Computed values

According to HSE06 hybrid DFT, Ca₄S₃ [No. 166] has an enthalpy of formation of -1.96 eV atom⁻¹.

According to SCAN, In3Au2Co2Sb3 [P3m1] (remark: doubtful: it includes the strain energy of another functional's geometry) has an enthalpy of formation of -0.11 eV atom⁻¹.

At the DFT (PBEsol) level, ordered Mg₀.₅Zn₀.₅Ti₂Ag [No. 166] shows an enthalpy of formation of 0.08 eV atom⁻¹.

According to DFT (PBEsol), Rb₃ReO₄ [No. 44] has an enthalpy of formation of -1.62 eV atom⁻¹.

At the r²SCAN+rVV10 level, MoPt₂Se₆ [No. 12] shows an enthalpy of formation of -0.40 eV atom⁻¹.

At the r2SCAN meta-GGA level, ScCuO₃ [No. 57] shows an enthalpy of formation of -2.20 eV atom⁻¹.

At the r²SCAN+D3(BJ) level, C₁₂H₄Sb₂Se₂ [No. 2] shows an enthalpy of formation of 0.42 eV atom⁻¹.

According to DFT-LDA, Ag₂HfSSe₂ [No. 12] (remark: doubtful: it includes the strain energy of another functional's geometry) has an enthalpy of formation of -0.68 eV atom⁻¹.